Simulation summary

Calculations on La on Ba's site in Ba2Zr7O16 in R-3 (in the growth that favours it most) with r2SCAN with HSE06 band edges (remark: further charges may be stable) yield a formation energy with the Fermi level at midgap of -2.12 eV.
With r2SCAN with HSE06 band edges, we obtain for a silver interstitial in AgMoO<sub>2</sub>(PO<sub>4</sub>) in P2<sub>1</sub>/c (defect formation energy minimized over growth conditions) a formation energy with the Fermi level at midgap of -0.01 eV.
Calculations on a silicon atom occupying an aluminum lattice site in ZnAlON in Pmc2<sub>1</sub> (assuming phase equilibrium with the bulk decomposition products) with r2SCAN with HSE06 band edges yield a formation energy with the Fermi level at midgap of 0.51 eV.
Calculations on a lanthanum atom occupying a barium lattice site in BaAs<sub>2</sub>O<sub>6</sub> in C2/c (defect formation energy minimized over growth conditions) with r2SCAN with HSE06 band edges yield a formation energy with the Fermi level at midgap of 0.61 eV.
Calculations on Zr on Hf's site in Ca2HfZrO6 in P21/c (in the growth that favours it most) with r2SCAN with HSE06 band edges (remark: further charges may be stable) yield a formation energy with the Fermi level at midgap of 0.00 eV.
Calculations on In on Nb's site in Ba2InNbO6 in Fm-3m (in the growth that favours it most) with r2SCAN with HSE06 band edges (remark: further charges may be stable) yield a formation energy with the Fermi level at midgap of -0.70 eV.
Calculations on an antimony atom occupying a germanium lattice site in orthopyroxene MgGeO<sub>3</sub> (Wyckoff position 8c at (0.04, 0.73, 0.65), growth conditions giving the defect its lowest formation energy) with r2SCAN with HSE06 band edges yield a formation energy with the Fermi level at midgap of 1.27 eV.
Calculations on a lanthanum atom occupying a barium lattice site in Ba<sub>6</sub>SnNb<sub>4</sub>O<sub>18</sub> in R-3m (Wyckoff position 6c at (0, 0, 0.09), growth conditions giving the defect its lowest formation energy) with r2SCAN with HSE06 band edges (remark: further charges may be stable) yield a formation energy with the Fermi level at midgap of -0.53 eV.